Computed values

[r2SCAN+rVV10] BiI2Br (C2/m): mean longitudinal optical phonon energy ħω_LO = 15 meV, static dielectric constant used in the polaron calculation = 39.3
[r2SCAN+rVV10] GaTeCl (Pnnm): mean longitudinal optical phonon energy ħω_LO = 22 meV, static dielectric constant used in the polaron calculation = 8.8